Calculated properties

Q: What does DFT (r2SCAN) give for H_i defect in amorphous In-Zn oxide, cation ratio In:Zn = 1:1 (q = +1, hydroxyl site: O coordinated by Zn (2.03 Å), In (2.22 Å), In (2.41 Å), next O 1.84 Å away from H) (remark: a learned potential made the glass; this method's wavenumbers just missed their lab check)?
A: The O-H stretching frequency in the harmonic approximation is 3448 cm⁻¹, the O–H bond distance is 0.980 Å and the net Bader charge of H is 0.58 e.

Task: estimate the DFT (r2SCAN) result for hydrogen interstitial (H_i) in amorphous InGaZnO4 (-1 charge state, Ga–OH–Zn hydroxyl, d(Ga–O) = 1.83 Å, d(Zn–O) = 1.97 Å, d(H···O) = 1.52 Å to the next O) (remark: a learned potential made the glass; this method's wavenumbers just missed their lab check).
Answer: O-H stretching frequency in the harmonic approximation 2900 cm⁻¹, O–H bond distance 1.003 Å and net Bader charge of H 0.64 e

Q: What does DFT (r2SCAN) give for H_i defect in amorphous In-Sn oxide, cation ratio In:Sn = 9:1 (q = +1, hydroxyl site: O coordinated by In (2.18 Å), In (2.19 Å), In (2.21 Å), next O 1.47 Å away from H) (remark: a learned potential made the glass; this method's wavenumbers just missed their lab check)?
A: The O-H stretching frequency in the harmonic approximation is 2526 cm⁻¹, the O–H bond distance is 1.022 Å and the net Bader charge of H is 0.61 e.

Task: estimate the DFT (r2SCAN) result for H_i defect in amorphous Ga-Zn oxide, cation ratio Ga:Zn = 2:1 (-1 charge state, Ga–OH–Zn hydroxyl, d(Ga–O) = 1.93 Å, d(Zn–O) = 2.03 Å, d(H···O) = 2.5 Å to the next O) (remark: a learned potential made the glass; this method's wavenumbers just missed their lab check).
Answer: O-H stretching frequency in the harmonic approximation 3707 cm⁻¹, O–H bond distance 0.968 Å and net Bader charge of H 0.57 e

Task: estimate the DFT (r2SCAN) result for amorphous indium gallium zinc oxide (In:Ga:Zn = 4:1:1 in atomic ratio) with interstitial hydrogen (q = +1, hydroxyl site: O coordinated by In (2.11 Å), In (2.29 Å), In (2.38 Å), next O 1.73 Å away from H) (remark: a learned potential made the glass; this method's wavenumbers just missed their lab check).
Answer: O-H stretching frequency in the harmonic approximation 3405 cm⁻¹, O–H bond distance 0.980 Å and net Bader charge of H 0.61 e

Q: What does DFT (r2SCAN) give for amorphous indium gallium zinc oxide (In:Ga:Zn = 10:1:1 in atomic ratio) with interstitial hydrogen (-1 charge state, OH with O bonded to In×2 (2.13/2.16 Å), d(H···O) = 1.68 Å to the next O) (remark: a learned potential made the glass; this method's wavenumbers just missed their lab check)?
A: The O-H stretching frequency in the harmonic approximation is 3294 cm⁻¹, the O–H bond distance is 0.986 Å and the net Bader charge of H is 0.60 e.

Task: estimate the DFT (r2SCAN) result for amorphous indium gallium zinc oxide (In:Ga:Zn = 1:4:1 in atomic ratio) with interstitial hydrogen (+1 charge state, Ga–OH–In hydroxyl, d(Ga–O) = 1.87 Å, d(In–O) = 2.25 Å, d(H···O) = 2.42 Å to the next O) (remark: a learned potential made the glass; this method's wavenumbers just missed their lab check).
Answer: O-H stretching frequency in the harmonic approximation 3670 cm⁻¹, O–H bond distance 0.971 Å and net Bader charge of H 0.61 e

Q: What does DFT (r2SCAN) give for H_i defect in amorphous In-Zn oxide, cation ratio In:Zn = 5:1 (q = -1, hydroxyl site: O coordinated by In (2.19 Å), In (2.24 Å), In (2.32 Å), next O 1.67 Å away from H) (remark: a learned potential made the glass; this method's wavenumbers just missed their lab check)?
A: The O-H stretching frequency in the harmonic approximation is 2888 cm⁻¹, the O–H bond distance is 1.008 Å and the net Bader charge of H is 0.60 e.